Mg2PtSi2 in No. 12 was studied in r²SCAN, where its E_f equals -0.53 eV atom⁻¹.
Tl3BSe3 in No. 11 was studied in r2SCANh, where its E_f equals -0.42 eV atom⁻¹.
RaCrO4 in No. 88 was studied in r²SCAN, where its E_f equals -2.53 eV atom⁻¹.
Within r2SCAN+rVV10, Na2HfSe3 in C2/m is found to have an E_f of -1.53 eV atom⁻¹.
Within r2SCAN+rVV10, K2Ba8O8(O2) in No. 1 is found to have an E_f of -2.43 eV atom⁻¹.
SrMg3Ga2 in No. 12 was studied in r²SCAN, where its E_f equals -0.31 eV atom⁻¹.
Within r²SCAN, Pr4Pt3Te in No. 63 is found to have an E_f of -1.30 eV atom⁻¹.
Within r2SCAN+rVV10, Sc3Te2Se in C2/m is found to have an E_f of -1.48 eV atom⁻¹.
Within r²SCAN, Li2NiSi in No. 194 is found to have an E_f of -0.26 eV atom⁻¹.
Within r2SCAN+rVV10, Ca3PtAs2 in No. 62 is found to have an E_f of -1.24 eV atom⁻¹.
Mn2Fe3Ga3 in No. 65 was studied in r²SCAN, where its E_f equals -0.14 eV atom⁻¹.
Within r²SCAN, CsLu2Cu3Se5 in No. 63 is found to have an E_f of -1.26 eV atom⁻¹.
When MgCrO4 (phase not stated) is measured, the formation enthalpy is -321.1 kcal/mol (298 K). MgCrO4 in No. 63 was studied in r²SCAN, where its E_f equals -2.28 eV atom⁻¹.
Al2AsP in P-4m2 was studied in r2SCANh, where its E_f equals -0.71 eV atom⁻¹.
Within r²SCAN, CaPdCu in No. 74 is found to have an E_f of -0.49 eV atom⁻¹.
Within HSE, TaMo2O6 in P42/mnm (no spin) is found to have an E_f of -2.14 eV atom⁻¹.
Within r²SCAN, Cu8AlSi2 in No. 71 is found to have an E_f of -0.08 eV atom⁻¹.
La12Y11ScO24(O2)12 in Cm was studied in r²SCAN, where its E_f equals -3.15 eV atom⁻¹.
Within r²SCAN, La4GeSe3 in No. 139 is found to have an E_f of -2.02 eV atom⁻¹.
Pt5Be3 in P4/mmm was studied in r²SCAN, where its E_f equals -0.65 eV atom⁻¹.
Within r²SCAN, VMo2 in No. 12 is found to have an E_f of -0.12 eV atom⁻¹.
La6TeO12 in No. 148 was studied in r²SCAN, where its E_f equals -3.27 eV atom⁻¹.
In experiments on W2C (P-3m1), the formation enthalpy is -26.4 kJ/mol (298 K). Within r²SCAN, α-W2C in P-3m1 is found to have an E_f of 0.07 eV atom⁻¹.
Within r2SCAN+rVV10, Ca3AlN3 in No. 14 is found to have an E_f of -1.26 eV atom⁻¹.
When ZnAl2O4 (Fd-3m) is measured, the formation enthalpy is -493.6 kcal/mol (gahnite, 298 K). Within r2SCAN+rVV10, gahnite (ZnAl2O4) is found to have an E_f of -2.96 eV atom⁻¹.
Within r2SCAN+rVV10, BaPtGa3 in No. 63 is found to have an E_f of -0.72 eV atom⁻¹.
Nb2MnCo3 in P63/mmc was studied in r²SCAN, where its E_f equals -0.08 eV atom⁻¹.
When GaAsO4 (P3121) is measured, the formation enthalpy is -240.6 kcal/mol (298 K). Within r²SCAN, alpha-quartz-type GaAsO4 in No. 152 is found to have an E_f of -1.63 eV atom⁻¹.
BaReN3 in No. 15 was studied in r²SCAN, where its E_f equals -0.68 eV atom⁻¹.
Within r2SCAN+rVV10, Ra3Y4O9 in No. 148 is found to have an E_f of -3.47 eV atom⁻¹.
Sr6Nb2O11 in No. 1 was studied in r²SCAN, where its E_f equals -3.15 eV atom⁻¹.
LaPd2Ga3 in No. 191 was studied in GGA-PBEsol, where its E_f equals -0.79 eV atom⁻¹.